Simulation summary

compound  symmetry  system  functional  energy relative to the unstrained cell [meV/atom]  uniaxial stress, positive in tension [GPa]
TiSn3S8  R-3m  -1% uniaxial strain along [1-100]  r2SCAN  0.559  -0.712